Calculated properties

When monoclinic Cu2SiS3 in Cc (-1.5% biaxial strain in the (001) plane) is calculated with DFT-HSE06, the largest Cu–ligand distance in the first coordination shell is 2.363 Å and the out-of-plane strain normal to (001) is 1.007 %.